DFT results

Calculations on Ag<sub>3</sub>SbSe<sub>3</sub> (#161) with DFT-HSE06 yield a theoretical lowest direct bandgap of 2.124 eV and a hole effective mass m<sub>h</sub>* harmonically averaged over directions of 0.408 m0.
With DFT-r2SCAN, we obtain for Na<sub>3</sub>EuBi<sub>2</sub>S<sub>6</sub> (#12) a Poisson's ratio (Hill) of 0.277, a polycrystalline longitudinal sound velocity of 3.928 km s⁻¹, an isotropic aggregate V<sub>S</sub> of 2.183 km s⁻¹ and a Debye temperature from elastic constants of 251.3 K.